First-principles data

r²SCAN+rVV10 gives triclinic C10H10Br4I2N2O2U [P-1] a quadrupole coupling size (I) of 1987 MHz and a highest NQR line (I) of 591 MHz.

r²SCAN+rVV10 predicts that C12H15ClN2OS [P-1] has a quadrupole coupling size (S) of 34.4 MHz, a highest NQR line (S) of 19.3 MHz, a field gradient Vzz (Cl) of 34.8 ×10²¹ V/m², a field gradient's asymmetry (Cl) of 0.14, a quadrupole coupling size (Cl) of 68.8 MHz and a highest NQR line (Cl) of 34.5 MHz.

DFT-r2SCAN predicts that Nd3Cu3Sb4 [I-43d] has a quadrupole coupling size (Sb) of 233 MHz and a highest NQR line (Sb) of 69.8 MHz.

DFT-r2SCAN predicts that rhombohedral Rb3B6O10Cl [R3m] has a quadrupole coupling size (Cl) of 1.51 MHz and a highest NQR line (Cl) of 0.753 MHz.

DFT-r2SCAN predicts that MoNiSi [Pnma] has a quadrupole coupling size (Ni) of 3.66 MHz, a highest NQR line (Ni) of 2.07 MHz, a field gradient Vzz (Si) of 1.14 ×10²¹ V/m² and a field gradient's asymmetry (Si) of 0.37.

DFT-r2SCAN predicts that rhombohedral Zn2Ag15Sr2 [R-3m] has a quadrupole coupling size (Zn) of 0.470 MHz and a highest NQR line (Zn) of 0.141 MHz.

DFT-r2SCAN gives Hf2ZrCo4Si4 [Immm] a quadrupole coupling size (Zr) of 12.5 MHz, a highest NQR line (Zr) of 3.76 MHz, a field gradient Vzz (Co) of -4.16 ×10²¹ V/m², a field gradient's asymmetry (Co) of 0.44, a quadrupole coupling size (Co) of 42.2 MHz and a highest NQR line (Co) of 8.87 MHz.

DFT-r2SCAN predicts that monoclinic ScY2CaSe4 [P2/m] has a quadrupole coupling size (Sc) of 0.983 MHz and a highest NQR line (Sc) of 0.193 MHz.